{"compound": "LiCa4GaAs4", "space_group": "Cm", "system": "(010) slab, t_film = 6.4 Å", "method": "DFT-PBE", "EA [eV]": 3.20}
{"compound": "ThOSe", "space_group": "P4/nmm", "system": "(100) slab, t_film = 8.0 Å", "method": "hybrid DFT (HSE06)", "EA [eV]": 2.44}
{"compound": "MgCdZnTe3", "space_group": "P3m1", "system": "(11-20) slab, t_film = 6.8 Å", "method": "WC", "EA [eV]": 3.50}
{"compound": "CdCl2-type NiCl2", "system": "2D sheet, 2 monolayers", "method": "DFT (LDA)", "EA [eV]": 5.69}
{"compound": "Janus SnSSe", "space_group": "P3m1", "system": "sheet, 3 layers", "method": "DFT (LDA)", "remark": "doubtful", "EA [eV]": 6.32}
{"compound": "GaAl3PSb3", "space_group": "Cm", "system": "(010) slab, t_film = 10.6 Å", "method": "PW91", "EA [eV]": 4.21}
{"compound": "In2GaAl2As5", "space_group": "Cm", "system": "(010) slab, t_film = 8.4 Å", "method": "DFT-PBEsol", "EA [eV]": 3.98}
{"compound": "MgPbSSe", "space_group": "R3m", "system": "(11-20) surface, 4.0 Å film", "method": "DFT-PBE", "EA [eV]": 2.84}
{"compound": "Sn2SbBr", "space_group": "P-6m2", "system": "(11-20) slab, t_film = 4.3 Å", "method": "hybrid DFT (HSE06)", "EA [eV]": 4.05}
{"compound": "GeBi2Te4", "space_group": "R3m", "system": "2D sheet, number of layers: 1", "method": "DFT (LDA)", "remark": "doubtful", "EA [eV]": 4.40}
{"compound": "c-Si", "system": "(110) slab, film thickness: 3.9 Å, termination: H", "method": "DFT-PBEsol", "EA [eV]": 3.07}
{"compound": "Li2Te", "system": "(111) film, about 11 Å thick, with In for the outermost Li", "method": "DFT (LDA)", "EA [eV]": 2.99}
{"compound": "rock-salt PbTe", "space_group": "Fm-3m", "system": "(001) slab, t_film = 16.1 Å", "method": "DFT (LDA)", "EA [eV]": 4.07, "experimental value": "PbTe (cubic, Fm-3m): electron affinity 4.6 eV (298 K)"}
{"compound": "SnC", "space_group": "P3m1", "system": "(11-20) slab, t_film = 3.5 Å", "method": "DFT-PBEsol", "EA [eV]": 3.88}
{"compound": "Mg2H2O3", "space_group": "P-3m1", "system": "sheet, 3 layers", "method": "PBE0@PBE", "EA [eV]": 0.53}
{"compound": "Al2NP", "space_group": "R3m", "system": "(11-20) surface, 6.9 Å film", "method": "PBE+D3(BJ)", "EA [eV]": 3.76}